The etch step (*O)3SiF + HBr(g) → (*O)2SiBrF + *OH (HBr breaking the Si-O back bond) on amorphous SiO₂ with a surface OH concentration of 4.1 × 10¹⁴ cm⁻² (at the Si atom initially bonded to one F (1.56 Å) and three O (1.61, 1.62, 1.63 Å), 1.63 Å bond cleaved, 1.45 nm² surface cell) was studied in r²SCAN+rVV10 (remark: one patch of a glass that a learned potential made; one site of one small amorphous model; the surface is metastable, as it has a lower form; charges from the smooth valence density), where its overall Bader (AIM) charge on the atoms of gas-phase origin at the TS geometry equals 0.04 e and its Σq_Bader (gas-derived atoms, products adsorbed) equals 0.01 e.

Si-N bond scission by aqueous H₃PO₄ in Si(NH₂)F₂-NH₂ (a model cluster for Si3N4) (extra explicit waters: 3, etchant: 1 M, mechanism: associative) was studied in ωB97M-V/SMD//B3LYP-D4 (remark: this method missed its lab check; in ωB97M-V/SMD it lies below a neighboring minimum, so is no barrier from that side), where its free energy of the hydrogen-transfer transition state TS2 with respect to the isolated reactants at 25 °C equals 25.4 kJ mol⁻¹ and its free energy of TS5 (2 H transfers) relative to isolated reactants at 25 °C equals -77.6 kJ mol⁻¹.